Calculations on monoclinic Mn2FePtNi8 [Cm] ((100) plane strained biaxially by -0.8%) with GGA-PBEsol yield a unit-cell parameter a of 8.762 Å, a lattice parameter b of 4.991 Å, a c lattice constant of 6.097 Å, a D_calc of 10.34 g/cm³, a mean nearest-neighbour distance of 2.458 Å and a shortest Pt–neighbor distance in the first coordination shell of 2.495 Å. Calculations on tetragonal Ba2GaO3Br [P4/nmm] (under an applied pressure of 3 GPa) with HSE yield a calculated smallest direct gap of 3.666 eV and a hole effective mass (harmonic mean over directions) of 2.023 mₑ. With HSE, we obtain for Ag2In2GaSn3 [C222] (-1% biaxial strain in the (100) plane) (remark: doubtful: it relaxed to a cell whose proportions differ from the given one's by over 8%) an average volume per atom of 23.4 Å3/atom. Calculations on hexagonal SrV2Al9 [P6/mmm] with WC yield a D(E) averaged from about 0.4 eV below to about 0.4 eV above EF of 0.506 states/eV per atom.